Crystal	Symmetry	Case	Method	Nuclear quadrupole coupling constant of ¹⁷O [MHz]	Atomic spin population (Voronoi partitioning) [electrons]
monoclinic HfO2	P21/c	Al on Hf's site next to W on Hf's site, charge -2, spin 3/2, about C1 symmetry, nucleus: O with 3 Hf at 2.07 to 2.12 Å, 2.8 Å from the atom with the most spin	r2SCAN on HSE06 geometries	1.83	0.051